Calculated properties

thermal ALD of HfSi on Si-terminated HfSi(210) (axes b < c < a) from HfCp2Cl2, then Si2Cl6, then H2, doses: 10 Pa for 2 s then 100 Pa for 10 s then 100 Pa for 10 s, with 5 s purges by a mean-field microkinetic model on RPBE//rev-vdW-DF2 (worse than guessing on published processes) (remark: this model missed its lab check; the model has no sink for the precursor's carbon, so any that stays limits growth; some by-products' volatility is assumed; no growth of HfSi; that may be false, as this functional puts deposition too far uphill) → net growth per cycle (GPC) of Hf at 100 °C 0.00 atoms/nm², net growth per cycle (GPC) of Si at 100 °C 0.00 atoms/nm², net growth per cycle (GPC) of Hf at 200 °C 0.00 atoms/nm², net growth per cycle (GPC) of Si at 200 °C 0.00 atoms/nm², net growth per cycle (GPC) of Hf at 300 °C 0.00 atoms/nm², net growth per cycle (GPC) of Si at 300 °C 0.00 atoms/nm²